Computed values

## tetragonal BaPdInAl₂ in I4mm
SevenNet-l3i5 (machine-learned potential) results
bulk modulus: 55 GPa

## tetragonal BeCdGeO₄ in I-4
MACE-MPA-0+D3(BJ) (machine-learned potential) results
bulk modulus: 95 GPa

## tetragonal Cs₂MgI₄ in I4/mmm
PET-MAD-S 1.6 (machine-learned potential) results
bulk modulus: 13 GPa

## Mg2Y3Ag in P4/mmm
GGA-PBEsol results
bulk modulus: 51 GPa

## hexagonal Sc₃CoAl₃SiGe in P-6
GGA-PBEsol results
bulk modulus: 112 GPa

## trigonal SrVAsO₆ in P312
GGA-PBEsol results
bulk modulus: 112 GPa

## Pd4InGaAl4 in C2/m
PET-OMat-S (machine-learned potential) results
bulk modulus: 113 GPa

## ZnSnBr6 in R-3
DFT-LDA results
bulk modulus: 35 GPa

## Ba3SrI4Br4 in Pm
PET-OMat-S (machine-learned potential) results
bulk modulus: 25 GPa

## rhombohedral MgLu₂SiO₆ in R-3
MACE-MPA-0 (machine-learned potential) results
bulk modulus: 111 GPa

## trigonal PtTiTe₃S in P3m1
rVV10 results
bulk modulus: 40 GPa

## orthorhombic Na₂AgCl₃ in Immm
GGA-PBEsol results
bulk modulus: 33 GPa